Simulation summary

1. diamond-structure Ge (Fd-3m) in which Bi replaces 1.56% of the atoms (N_Bi = 6.8×10²⁰ cm⁻³), neutral dopants in a periodic supercell, undoped r2SCAN lattice parameters, without SOC, CBM taken at L: LAK on r²SCAN geometries (remark: the same calculation in HSE06 missed its lab check) theoretical doped-minus-undoped band gap difference using the host-like band edges -0.050 eV